First-principles data

| compound | symmetry | case | functional | Tr(κ_L)/3 at room temperature (BTE, ML interatomic potential) [W m-1 K-1] | lattice thermal conductivity along the most conductive direction at room temperature from the Boltzmann transport equation with a machine-learned potential [W m-1 K-1] | phonon thermal conductivity κ_ph in the direction where it is lowest, from the Boltzmann equation with an ML potential at room temperature [W m-1 K-1] | κ_ph anisotropy ratio (max/min, 300 K, MLFF + BTE) | isotropic average of κ_l at room temperature in the absence of isotopic disorder (MLFF-based Boltzmann transport calculation) [W m-1 K-1] | phonon ⟨Γ/ω⟩ at room temperature (MLIP, BTE) [%] | lab value |
|---|---|---|---|---|---|---|---|---|---|---|
| BeGeN2 | P-42c | temperature: 300 | Boltzmann equation in PET-MAD, on a structure that the potential relaxed and DFT didn't | 72.71 | 82.13 | 68.00 | 1.21 | 92.47 | 0.22 | - |
| CuAuWTe4 | P-42c | temperature: 300 | Boltzmann equation in PET-MAD, on a structure that the potential relaxed and DFT didn't | 1.28 | 1.73 | 1.06 | 1.64 | 1.29 | 2.73 | - |
| tetragonal CuBeO₂ | P4₂/mmc | temperature: 300 | Boltzmann equation in PET-MAD, on a structure that the potential relaxed and DFT didn't | 50.03 | 56.01 | 38.07 | 1.47 | 51.99 | 0.73 | - |
| tetragonal ordered Mg₀.₅Zn₀.₅O | P4̄m2 | temperature: 300 | Boltzmann equation in PET-MAD, on a structure that the potential relaxed and DFT didn't | 39.74 | 43.81 | 31.61 | 1.39 | 43.27 | 0.85 | - |
| tetragonal ordered Cd₀.₂₅Zn₀.₇₅O | P4̄m2 | temperature: 300 | Boltzmann equation in PET-MAD, on a structure that the potential relaxed and DFT didn't | 10.61 | 13.52 | 4.81 | 2.81 | 11.31 | 1.14 | - |
| trigonal BaLuSn₂SbTeO₁₂ | P3 | temperature: 300 | Boltzmann equation in PET-MAD, on a structure that the potential relaxed and DFT didn't | 4.79 | 5.94 | 2.49 | 2.39 | 4.85 | 1.07 | - |
| tetragonal iron tellurate | P4₂/mnm | temperature: 300 | Boltzmann equation in PET-OMat, on a structure that the potential relaxed and DFT didn't | 16.41 | 20.23 | 14.50 | 1.40 | 16.62 | 1.28 | - |
| monoclinic calcium orthovanadate | P2₁/c | temperature: 300 | Boltzmann equation in PET-MAD, on a structure that the potential relaxed and DFT didn't | 2.97 | 3.84 | 1.56 | 2.46 | 2.98 | 2.36 | Ca3V2O8 (R3c): thermal conductivity = 0.014 W/(cm K) (single crystal) |